Relaxed structures from a DFT study of these cases, among others:
- a parallel bilayer of Bi2Te3 in AbCaB CaBcA stacking; sites lettered from the bottom, anions in capitals
- a parallel bilayer of Bi2Te3 in AbCaB AbCaB stacking; sites lettered from the bottom, anions in capitals
- a parallel bilayer of Bi2Te3 midway between AbCaB CaBcA and AbCaB AbCaB stacking; sites lettered from the bottom, anions in capitals
- a parallel bilayer of Bi2Te3 in AbCaB BcAbC stacking; sites lettered from the bottom, anions in capitals
- a parallel bilayer of Bi2Te3 sliding from AbCaB CaBcA to AbCaB AbCaB stacking; sites lettered from the bottom, anions in capitals
- a parallel bilayer of Bi2Te3 with its upper layer shifted 1/6 of the cell's long diagonal from AbCaB BcAbC stacking; sites lettered from the bottom, anions in capitals
- a parallel bilayer of Bi2Te3 with its upper layer shifted 5/12 of the cell's long diagonal from AbCaB BcAbC stacking; sites lettered from the bottom, anions in capitals
- a parallel bilayer of Bi2Te3 with its upper layer shifted 7/12 of the cell's long diagonal from AbCaB BcAbC stacking; sites lettered from the bottom, anions in capitals

They can include metastable forms, forms that only their symmetry keeps from distorting, and reference structures, such as a clean host or a free molecule. Many lattices were held, and may come from another functional.

A free-standing sheet (4 Bi and 6 Te atoms), relaxed in r2SCAN+rVV10:
10
Lattice="3.7842 -2.1848 0 3.7842 2.1848 0 0 0 33" pbc="T T F"
Te 0 0 6.936
Bi 2.523 0 8.657
Te 5.046 0 10.717
Bi 0 0 12.775
Te 2.523 0 14.502
Te 2.523 0 18.498
Bi 5.046 0 20.225
Te 0 0 22.283
Bi 2.523 0 24.343
Te 5.046 0 26.064

A free-standing sheet (4 Bi and 6 Te atoms), relaxed in r2SCAN+rVV10 with the layers' lateral shift held:
10
Lattice="3.7842 -2.1848 0 3.7842 2.1848 0 0 0 33" pbc="T T F"
Te 0.009 0 7.118
Bi 2.543 0 8.838
Te 5.04 0 10.899
Bi 7.566 0 12.955
Te 2.501 0 14.683
Te 3.806 0 18.317
Bi 6.309 0 20.045
Te 1.267 0 22.101
Bi 3.764 0 24.162
Te 6.298 0 25.882

A free-standing sheet (4 Bi and 6 Te atoms), relaxed in r2SCAN+rVV10:
10
Lattice="3.7842 -2.1848 0 3.7842 2.1848 0 0 0 33" pbc="T T F"
Te 0 0 7.441
Bi 2.523 0 9.161
Te 5.046 0 11.221
Bi 0 0 13.276
Te 2.523 0 15.006
Te 5.046 0 17.994
Bi 0 0 19.724
Te 2.523 0 21.779
Bi 5.046 0 23.839
Te 0 0 25.559

A free-standing sheet (4 Bi and 6 Te atoms), relaxed in r2SCAN+rVV10 with the layers' lateral shift held:
10
Lattice="3.7842 -2.1848 0 3.7842 2.1848 0 0 0 33" pbc="T T F"
Te 7.566 0 7.363
Bi 2.509 0 9.083
Te 5.054 0 11.144
Bi 7.561 0 13.2
Te 2.538 0 14.93
Te 5.662 0 18.07
Bi 0.638 0 19.8
Te 3.145 0 21.856
Bi 5.69 0 23.917
Te 0.633 0 25.637

A free-standing sheet (4 Bi and 6 Te atoms), relaxed in r2SCAN+rVV10 with the layers' lateral shift held:
10
Lattice="3.7842 -2.1848 0 3.7842 2.1848 0 0 0 33" pbc="T T F"
Te 0.005 0 7.293
Bi 2.52 0 9.013
Te 5.053 0 11.074
Bi 7.556 0 13.13
Te 2.527 0 14.859
Te 6.303 0 18.141
Bi 1.274 0 19.87
Te 3.777 0 21.926
Bi 6.31 0 23.987
Te 1.257 0 25.707

A free-standing sheet (4 Bi and 6 Te atoms), relaxed in r2SCAN+rVV10 with the layers' lateral shift held:
10
Lattice="3.7842 -2.1848 0 3.7842 2.1848 0 0 0 33" pbc="T T F"
Te 0.008 0 7.295
Bi 2.529 0 9.016
Te 5.049 0 11.076
Bi 7.558 0 13.133
Te 2.517 0 14.862
Te 6.944 0 18.138
Bi 1.903 0 19.867
Te 4.412 0 21.924
Bi 6.931 0 23.984
Te 1.884 0 25.705

A free-standing sheet (4 Bi and 6 Te atoms), relaxed in r2SCAN+rVV10:
10
Lattice="3.7842 -2.1848 0 3.7842 2.1848 0 0 0 33" pbc="T T F"
Te 0 0 7.323
Bi 2.523 0 9.045
Te 5.046 0 11.105
Bi 0 0 13.161
Te 2.523 0 14.889
Te 0 0 18.111
Bi 2.523 0 19.839
Te 5.046 0 21.895
Bi 0 0 23.955
Te 2.523 0 25.677

A free-standing sheet (4 Bi and 6 Te atoms), relaxed in r2SCAN+rVV10 with the layers' lateral shift held:
10
Lattice="3.7842 -2.1848 0 3.7842 2.1848 0 0 0 33" pbc="T T F"
Te 7.556 0 7.101
Bi 2.505 0 8.822
Te 5.047 0 10.883
Bi 0.01 0 12.94
Te 2.542 0 14.668
Te 1.242 0 18.332
Bi 3.774 0 20.06
Te 6.306 0 22.117
Bi 1.28 0 24.178
Te 3.797 0 25.899

A free-standing sheet (4 Bi and 6 Te atoms), relaxed in rev-vdW-DF2:
10
Lattice="3.7918 -2.1892 0 3.7918 2.1892 0 0 0 33" pbc="T T F"
Te 0 0 6.961
Bi 2.528 0 8.7
Te 5.056 0 10.764
Bi 0 0 12.825
Te 2.528 0 14.574
Te 2.528 0 18.426
Bi 5.056 0 20.175
Te 0 0 22.236
Bi 2.528 0 24.3
Te 5.056 0 26.039

A free-standing sheet (4 Bi and 6 Te atoms), relaxed in rev-vdW-DF2 with the layers' lateral shift held:
10
Lattice="3.7918 -2.1892 0 3.7918 2.1892 0 0 0 33" pbc="T T F"
Te 0.011 0 7.135
Bi 2.55 0 8.873
Te 5.049 0 10.94
Bi 7.581 0 13
Te 2.504 0 14.752
Te 3.816 0 18.248
Bi 6.323 0 20
Te 1.27 0 22.06
Bi 3.769 0 24.127
Te 6.309 0 25.865

A free-standing sheet (4 Bi and 6 Te atoms), relaxed in rev-vdW-DF2:
10
Lattice="3.7918 -2.1892 0 3.7918 2.1892 0 0 0 33" pbc="T T F"
Te 0 0 7.507
Bi 2.528 0 9.245
Te 5.056 0 11.31
Bi 0 0 13.369
Te 2.528 0 15.126
Te 5.056 0 17.874
Bi 0 0 19.631
Te 2.528 0 21.69
Bi 5.056 0 23.755
Te 0 0 25.493

A free-standing sheet (4 Bi and 6 Te atoms), relaxed in rev-vdW-DF2 with the layers' lateral shift held:
10
Lattice="3.7918 -2.1892 0 3.7918 2.1892 0 0 0 33" pbc="T T F"
Te 7.578 0 7.427
Bi 2.508 0 9.165
Te 5.065 0 11.231
Bi 7.577 0 13.289
Te 2.551 0 15.045
Te 5.664 0 17.955
Bi 0.639 0 19.711
Te 3.15 0 21.769
Bi 5.708 0 23.835
Te 0.638 0 25.573

A free-standing sheet (4 Bi and 6 Te atoms), relaxed in rev-vdW-DF2 with the layers' lateral shift held:
10
Lattice="3.7918 -2.1892 0 3.7918 2.1892 0 0 0 33" pbc="T T F"
Te 0.004 0 7.339
Bi 2.522 0 9.077
Te 5.065 0 11.142
Bi 7.569 0 13.2
Te 2.536 0 14.953
Te 6.312 0 18.047
Bi 1.279 0 19.8
Te 3.783 0 21.858
Bi 6.326 0 23.923
Te 1.26 0 25.661

A free-standing sheet (4 Bi and 6 Te atoms), relaxed in rev-vdW-DF2 with the layers' lateral shift held:
10
Lattice="3.7918 -2.1892 0 3.7918 2.1892 0 0 0 33" pbc="T T F"
Te 0.009 0 7.326
Bi 2.534 0 9.065
Te 5.06 0 11.13
Bi 7.571 0 13.189
Te 2.523 0 14.942
Te 6.957 0 18.058
Bi 1.909 0 19.811
Te 4.42 0 21.87
Bi 6.946 0 23.935
Te 1.887 0 25.674

A free-standing sheet (4 Bi and 6 Te atoms), relaxed in rev-vdW-DF2:
10
Lattice="3.7918 -2.1892 0 3.7918 2.1892 0 0 0 33" pbc="T T F"
Te 0 0 7.346
Bi 2.528 0 9.085
Te 5.056 0 11.151
Bi 0 0 13.209
Te 2.528 0 14.962
Te 0 0 18.038
Bi 2.528 0 19.791
Te 5.056 0 21.849
Bi 0 0 23.915
Te 2.528 0 25.654

A free-standing sheet (4 Bi and 6 Te atoms), relaxed in rev-vdW-DF2 with the layers' lateral shift held:
10
Lattice="3.7918 -2.1892 0 3.7918 2.1892 0 0 0 33" pbc="T T F"
Te 7.569 0 7.122
Bi 2.509 0 8.861
Te 5.056 0 10.926
Bi 0.012 0 12.986
Te 2.549 0 14.737
Te 1.243 0 18.263
Bi 3.78 0 20.014
Te 6.319 0 22.074
Bi 1.283 0 24.139
Te 3.806 0 25.878

A free-standing sheet (4 Bi and 6 Te atoms), relaxed in optB86b-vdW:
10
Lattice="3.7819 -2.1835 0 3.7819 2.1835 0 0 0 33" pbc="T T F"
Te 0 0 6.958
Bi 2.521 0 8.699
Te 5.042 0 10.763
Bi 0 0 12.824
Te 2.521 0 14.575
Te 2.521 0 18.425
Bi 5.042 0 20.176
Te 0 0 22.237
Bi 2.521 0 24.301
Te 5.042 0 26.042

A free-standing sheet (4 Bi and 6 Te atoms), relaxed in optB86b-vdW with the layers' lateral shift held:
10
Lattice="3.7819 -2.1835 0 3.7819 2.1835 0 0 0 33" pbc="T T F"
Te 0.011 0 7.134
Bi 2.544 0 8.874
Te 5.037 0 10.94
Bi 7.56 0 13
Te 2.497 0 14.754
Te 3.806 0 18.246
Bi 6.306 0 20
Te 1.266 0 22.06
Bi 3.759 0 24.126
Te 6.292 0 25.866

A free-standing sheet (4 Bi and 6 Te atoms), relaxed in optB86b-vdW:
10
Lattice="3.7819 -2.1835 0 3.7819 2.1835 0 0 0 33" pbc="T T F"
Te 0 0 7.502
Bi 2.521 0 9.242
Te 5.042 0 11.306
Bi 0 0 13.365
Te 2.521 0 15.123
Te 5.042 0 17.877
Bi 0 0 19.635
Te 2.521 0 21.694
Bi 5.042 0 23.758
Te 0 0 25.498

A free-standing sheet (4 Bi and 6 Te atoms), relaxed in optB86b-vdW with the layers' lateral shift held:
10
Lattice="3.7819 -2.1835 0 3.7819 2.1835 0 0 0 33" pbc="T T F"
Te 7.558 0 7.424
Bi 2.502 0 9.163
Te 5.052 0 11.228
Bi 7.557 0 13.286
Te 2.544 0 15.044
Te 5.65 0 17.956
Bi 0.637 0 19.714
Te 3.142 0 21.772
Bi 5.692 0 23.837
Te 0.636 0 25.576

A free-standing sheet (4 Bi and 6 Te atoms), relaxed in optB86b-vdW with the layers' lateral shift held:
10
Lattice="3.7819 -2.1835 0 3.7819 2.1835 0 0 0 33" pbc="T T F"
Te 0.004 0 7.335
Bi 2.516 0 9.075
Te 5.051 0 11.139
Bi 7.549 0 13.197
Te 2.529 0 14.953
Te 6.296 0 18.047
Bi 1.275 0 19.803
Te 3.774 0 21.861
Bi 6.308 0 23.925
Te 1.256 0 25.665

A free-standing sheet (4 Bi and 6 Te atoms), relaxed in optB86b-vdW with the layers' lateral shift held:
10
Lattice="3.7819 -2.1835 0 3.7819 2.1835 0 0 0 33" pbc="T T F"
Te 0.009 0 7.324
Bi 2.527 0 9.066
Te 5.046 0 11.13
Bi 7.551 0 13.188
Te 2.516 0 14.943
Te 6.939 0 18.057
Bi 1.904 0 19.812
Te 4.408 0 21.87
Bi 6.927 0 23.934
Te 1.882 0 25.676

A free-standing sheet (4 Bi and 6 Te atoms), relaxed in optB86b-vdW:
10
Lattice="3.7819 -2.1835 0 3.7819 2.1835 0 0 0 33" pbc="T T F"
Te 0 0 7.345
Bi 2.521 0 9.086
Te 5.042 0 11.151
Bi 0 0 13.209
Te 2.521 0 14.964
Te 0 0 18.036
Bi 2.521 0 19.791
Te 5.042 0 21.849
Bi 0 0 23.914
Te 2.521 0 25.655

A free-standing sheet (4 Bi and 6 Te atoms), relaxed in optB86b-vdW with the layers' lateral shift held:
10
Lattice="3.7819 -2.1835 0 3.7819 2.1835 0 0 0 33" pbc="T T F"
Te 7.549 0 7.121
Bi 2.502 0 8.862
Te 5.043 0 10.926
Bi 0.012 0 12.986
Te 2.543 0 14.739
Te 1.239 0 18.261
Bi 3.769 0 20.014
Te 6.303 0 22.074
Bi 1.28 0 24.138
Te 3.797 0 25.879

A free-standing sheet (4 Bi and 6 Te atoms), relaxed in LDA:
10
Lattice="3.7323 -2.1548 0 3.7323 2.1548 0 0 0 33" pbc="T T F"
Te 0 0 7.148
Bi 2.488 0 8.864
Te 4.976 0 10.888
Bi 0 0 12.91
Te 2.488 0 14.642
Te 2.488 0 18.358
Bi 4.976 0 20.09
Te 0 0 22.112
Bi 2.488 0 24.136
Te 4.976 0 25.852

A free-standing sheet (4 Bi and 6 Te atoms), relaxed in LDA with the layers' lateral shift held:
10
Lattice="3.7323 -2.1548 0 3.7323 2.1548 0 0 0 33" pbc="T T F"
Te 0.009 0 7.339
Bi 2.509 0 9.054
Te 4.97 0 11.079
Bi 7.464 0 13.099
Te 2.466 0 14.834
Te 3.754 0 18.166
Bi 6.221 0 19.901
Te 1.251 0 21.921
Bi 3.711 0 23.946
Te 6.212 0 25.661

A free-standing sheet (4 Bi and 6 Te atoms), relaxed in LDA:
10
Lattice="3.7323 -2.1548 0 3.7323 2.1548 0 0 0 33" pbc="T T F"
Te 0 0 7.714
Bi 2.488 0 9.427
Te 4.976 0 11.454
Bi 0 0 13.476
Te 2.488 0 15.222
Te 4.976 0 17.778
Bi 0 0 19.524
Te 2.488 0 21.546
Bi 4.976 0 23.573
Te 0 0 25.286

A free-standing sheet (4 Bi and 6 Te atoms), relaxed in LDA with the layers' lateral shift held:
10
Lattice="3.7323 -2.1548 0 3.7323 2.1548 0 0 0 33" pbc="T T F"
Te 7.458 0 7.638
Bi 2.464 0 9.352
Te 4.986 0 11.378
Bi 7.456 0 13.398
Te 2.517 0 15.142
Te 5.57 0 17.858
Bi 0.63 0 19.602
Te 3.1 0 21.622
Bi 5.622 0 23.648
Te 0.629 0 25.362

A free-standing sheet (4 Bi and 6 Te atoms), relaxed in LDA with the layers' lateral shift held:
10
Lattice="3.7323 -2.1548 0 3.7323 2.1548 0 0 0 33" pbc="T T F"
Te 0.006 0 7.539
Bi 2.482 0 9.254
Te 4.986 0 11.279
Bi 7.446 0 13.298
Te 2.498 0 15.039
Te 6.211 0 17.961
Bi 1.263 0 19.702
Te 3.723 0 21.721
Bi 6.227 0 23.746
Te 1.238 0 25.461

A free-standing sheet (4 Bi and 6 Te atoms), relaxed in LDA with the layers' lateral shift held:
10
Lattice="3.7323 -2.1548 0 3.7323 2.1548 0 0 0 33" pbc="T T F"
Te 0.009 0 7.525
Bi 2.493 0 9.241
Te 4.981 0 11.266
Bi 7.45 0 13.285
Te 2.485 0 15.024
Te 6.846 0 17.976
Bi 1.881 0 19.715
Te 4.35 0 21.734
Bi 6.838 0 23.759
Te 1.857 0 25.475

A free-standing sheet (4 Bi and 6 Te atoms), relaxed in LDA:
10
Lattice="3.7323 -2.1548 0 3.7323 2.1548 0 0 0 33" pbc="T T F"
Te 0 0 7.544
Bi 2.488 0 9.26
Te 4.976 0 11.286
Bi 0 0 13.304
Te 2.488 0 15.044
Te 0 0 17.956
Bi 2.488 0 19.696
Te 4.976 0 21.714
Bi 0 0 23.74
Te 2.488 0 25.456

A free-standing sheet (4 Bi and 6 Te atoms), relaxed in LDA with the layers' lateral shift held:
10
Lattice="3.7323 -2.1548 0 3.7323 2.1548 0 0 0 33" pbc="T T F"
Te 7.453 0 7.312
Bi 2.471 0 9.028
Te 4.978 0 11.053
Bi 0.011 0 13.074
Te 2.505 0 14.808
Te 1.228 0 18.192
Bi 3.722 0 19.926
Te 6.219 0 21.947
Bi 1.261 0 23.972
Te 3.744 0 25.688

A free-standing sheet (4 Bi and 6 Te atoms), relaxed in r2SCAN+rVV10 with the layers' lateral shift held:
10
Lattice="3.7842 -2.1848 0 3.7842 2.1848 0 0 0 33" pbc="T T F"
Te 3.789 2.171 7.211
Bi 2.521 -0.023 8.932
Te 5.052 0.003 10.992
Bi 3.774 -2.176 13.049
Te 2.525 0.024 14.778
Te 6.305 0.522 18.222
Bi 1.272 0.537 19.951
Te 3.778 0.543 22.008
Bi 6.309 0.569 24.068
Te 1.257 0.56 25.789
